Simulation summary

| Crystal | Symmetry | Method | Cell volume per atom [Å^3/atom] |
|---|---|---|---|
| monoclinic Na₃Zn₂RuO₆ | C2/m | r2SCAN | 10.8 |
| tetragonal LaAu₂AlSn | P4/nmm | r2SCAN | 22.5 |
| hexagonal Ta₄InGeC₂ | P-6m2 | r2SCAN | 14.8 |
| monoclinic Ba₆AsS₂Cl₃ | C2/m | r2SCAN+rVV10 | 32.9 |
| orthorhombic NiRuIr | Imm2 | r2SCAN | 12.8 |
| SrRh2H7 | Cmmm | r2SCAN | 8.8 |
| monoclinic SrSc₄Si₅O₁₇ | P2₁/m | r2SCAN | 11.8 |
| triclinic C₁₀H₁₈Cl₄CoN₂O₂ | P-1 | r2SCAN+rVV10 | 10.5 |